First-principles data

We ran DFT-PBEsol on Fe substituting for Pt in Pt2B [P63/mmc] (1 in 16) and found that its density of states within about 0.4 eV of the Fermi level is 0.537 states/eV per atom, its spin polarisation near the Fermi level is -12.02 %, its net spin moment of the cell is 2.65 μB and its largest spin moment on one atom is 2.441 μB.
When the (100) surface of SrMgAg [Pnma] (7.7 Å film) is calculated with DFT-PBEsol, the surface energy is 0.73 J/m².